DFT results

When GaAl3N4 in Cm, No. 8 (under biaxial strain of -0.5% in the (001) plane) is calculated with PBE+D3, the reciprocal of the direction-averaged inverse hole effective mass is 0.680 m0, the strain energy per atom is 0.683 meV atom⁻¹ and the average in-plane normal stress (+ tensile, − compressive) is -1.996 GPa.
When tetragonal Fe2As in P4/nmm is calculated with DFT (PBE), the DOS near E_F (about ±0.2 eV) is 0.921 states/eV per atom, the spin polarisation of the electronic states near the Fermi level is -71.15 % and the largest local magnetic moment (spin contribution) is 2.499 μB. Experiment gives it an ordered moment of 2.05 μB (Cu2Sb type, for Fe, site M(II)).
We ran DFT-LDA on GeSi7 in R3, No. 146 and found that its DOS near E_F (about ±0.2 eV) is 0.124 states/eV per atom.
We ran DFT (PBEsol) on a freestanding sheet of ZrSSe (remark: doubtful) and found that its VBM depth below vacuum is 5.75 eV.
We ran DFT (PBE) on TaSiC2 in P63mc and found that its DOS near E_F (about ±0.4 eV) is 0.357 states/eV per atom.
We ran DFT (PBEsol) on Mg4AsF5 in P31m, No. 157 (remark: doubtful: the cell's symmetry or starting geometry may have kept it from a lower structure) and found that its computed band gap E_g is 2.23 eV.
When Ge7C in P-43m, No. 215 (under biaxial strain of +1.5% in the (001) plane) is calculated with SevenNet-l3i5 (machine-learned potential), the V/N is 21.2 Å³/atom.
When a sheet of WTeSe is calculated with DFT (PBEsol) (remark: doubtful), the VBM depth below vacuum is 4.67 eV.
We ran DFT (PBE) on Cd3PBi in Cmme (remark: doubtful: it includes the strain energy of another functional's geometry) and found that its enthalpy of formation is 0.11 eV atom⁻¹.
We ran DFT (PBEsol) on Hf3GeO8 in Pmm2, No. 25 (remark: doubtful) and found that its average nearest-neighbor distance is 1.949 Å.
When GaAlBN3 in P3m1, No. 156 is calculated with DFT (PBE), the reciprocal of the direction-averaged inverse hole effective mass is 0.633 m0.
We ran AM05 on ScTaFe3Pt3 in P-4m2, No. 115 (under biaxial strain of -1% in the (001) plane) and found that its DOS near E_F (about ±0.2 eV) is 0.654 states/eV per atom, its spin polarisation of the electronic states near the Fermi level is -85.84 % and its largest local magnetic moment (spin contribution) is 2.250 μB.